formula & case & theory & remark & result \\
\hline
bare NiAl(110) surface & surface Ni atom (bonded to 6 Al and 4 Ni, and to C of the adsorbate; 0.1 Å below the adsorbate-free surface's top heavy atom) beside intact adsorbed CF3COOH, coverage 1.08 per nm² & r²SCAN ΔSCF on r²SCAN+rVV10 geometries & its lab check passed, but had no case like this & Fermi-referenced Ni 2p3/2 XPS binding energy calibrated to a single measured peak 853.10 eV; Ni 2p3/2 chemical shift referenced to the substrate's own Ni 2p3/2 line 0.23 eV; Ni 2p3/2 CLS in the initial-state approximation, relative to the substrate peak 0.28 eV; final-state relaxation term in BE(Ni 2p3/2) − BE(substrate Ni 2p3/2) -0.05 eV \\
bare NiSi (010) substrate (Pnma axes, b < a, c) & surface Ni atom (bonded to 5 Si, and to Ta of the adsorbate; level with the adsorbate-free surface's top heavy atom) beside intact adsorbed TaCl5, coverage 0.89 per nm² & RPBE ΔSCF on r²SCAN+rVV10 geometries & its lab check passed, but had no case like this; the thin slab distorts; the surface is metastable, as it has a lower form; its calibration, in a metal, may not carry over; at best metastable, as a reacted form is lower & Fermi-referenced Ni 2p3/2 XPS binding energy calibrated to a single measured peak 853.53 eV \\